Computed values

r²SCAN run on NbMn4Al (space group F-43m) finished: lowest q = 0 optical phonon frequency ν_opt (minus sign if imaginary) = -97.67 1/cm
LDA run on ZnP2 (space group P63/mmc) finished: lowest q = 0 optical phonon frequency ν_opt (minus sign if imaginary) = 65.10 1/cm
GGA-PBEsol run on HgZn4Te5 (space group R3m), at 0.5 GPa finished: lowest q = 0 optical phonon frequency ν_opt (minus sign if imaginary) = 20.35 1/cm
HSE run on ordered CdS0.25Se0.75 (space group R3m, rhombohedral) finished: lowest q = 0 optical phonon frequency ν_opt (minus sign if imaginary) = 29.86 1/cm
PET-OMat-S (machine-learned potential) run on Ca2IrPt3 (space group R-3m, rhombohedral) finished: lowest q = 0 optical phonon frequency ν_opt (minus sign if imaginary) = 77.96 1/cm
GGA-PBEsol run on As5GaY4 (space group Imm2, orthorhombic) finished: lowest q = 0 optical phonon frequency ν_opt (minus sign if imaginary) = 22.66 1/cm, mean clamped-ion dielectric constant = 8.993, direction-averaged n(0) = 2.999
r²SCAN run on NbNi2Si2 (space group I4/mmm, tetragonal), fixed ZrNi2Si2 cell finished: lowest q = 0 optical phonon frequency ν_opt (minus sign if imaginary) = 99.51 1/cm
HISS run on chalcopyrite MgSiN2 (space group I-42d) finished: lowest q = 0 optical phonon frequency ν_opt (minus sign if imaginary) = 307.0 1/cm
GGA-PBEsol run on PbTe (space group P63/mmc) finished: lowest q = 0 optical phonon frequency ν_opt (minus sign if imaginary) = 22.16 1/cm
r²SCAN run on Ba3O8Sb2 (space group R-3m, rhombohedral) finished: lowest q = 0 optical phonon frequency ν_opt (minus sign if imaginary) = -51.92 1/cm
r²SCAN+D3(BJ) run on Hf2TiTe6 (space group P-3m1) finished: lowest q = 0 optical phonon frequency ν_opt (minus sign if imaginary) = 18.26 1/cm
GGA-PBEsol run on ordered InP0.2Sb0.8 (space group R3m, rhombohedral), under biaxial strain of -3% in the (0001) plane finished: lowest q = 0 optical phonon frequency ν_opt (minus sign if imaginary) = 24.16 1/cm
GGA-PBEsol run on Ir2In2B (space group Immm) finished: lowest q = 0 optical phonon frequency ν_opt (minus sign if imaginary) = 77.69 1/cm
GGA-PBEsol run on CuGe2IrSr (space group I-4m2, tetragonal) finished: lowest q = 0 optical phonon frequency ν_opt (minus sign if imaginary) = 73.09 1/cm, ab-plane electron-phonon resistivity at 300 K = 23.78 micro-ohm cm, e-ph resistivity at 300 K (I ∥ c) = 26.02 micro-ohm cm, e-ph coupling constant = 0.469, electronic mean free path at T = 300 K = 5.744 nm
r²SCAN run on ordered Ga0.5Al0.5BP2 (space group Pm, monoclinic), -2.4% biaxial strain parallel to (100), zero out-of-plane strain finished: lowest q = 0 optical phonon frequency ν_opt (minus sign if imaginary) = 85.79 1/cm
r²SCAN run on Ga2SbSe (space group P4/mmm) (remark: doubtful) finished: lowest q = 0 optical phonon frequency ν_opt (minus sign if imaginary) = -81.86 1/cm
GGA-PBEsol run on AlGa2NSb2 (space group I-4m2, tetragonal) finished: lowest q = 0 optical phonon frequency ν_opt (minus sign if imaginary) = -224.7 1/cm
r²SCAN run on α-PtTi, under biaxial strain of +2% in the (001) plane finished: lowest q = 0 optical phonon frequency ν_opt (minus sign if imaginary) = 65.21 1/cm
PET-OMat-S (machine-learned potential) run on europium digermanide (space group I4/mmm, tetragonal) finished: lowest q = 0 optical phonon frequency ν_opt (minus sign if imaginary) = 97.78 1/cm
r²SCAN run on ThCr2Si2-type As2Rh2Sr finished: lowest q = 0 optical phonon frequency ν_opt (minus sign if imaginary) = 94.28 1/cm
r²SCAN run on CrB-type GeY (space group Cmcm, orthorhombic), uniaxial [100] strain of -1.2% finished: lowest q = 0 optical phonon frequency ν_opt (minus sign if imaginary) = 109.7 1/cm
GGA-PBEsol run on BaCaF6Hg (space group Imm2, orthorhombic) finished: lowest q = 0 optical phonon frequency ν_opt (minus sign if imaginary) = 65.72 1/cm, mean clamped-ion dielectric constant = 2.787, direction-averaged n(0) = 1.669
GGA-PBEsol run on HfGe2 (space group Cmcm), +1.5% biaxial strain in the (001) plane, other dimensions held finished: lowest q = 0 optical phonon frequency ν_opt (minus sign if imaginary) = 73.62 1/cm
GGA-PBEsol run on Ga4C3 (space group R-3m), +0.8% biaxial strain in the (0001) plane finished: lowest q = 0 optical phonon frequency ν_opt (minus sign if imaginary) = 93.61 1/cm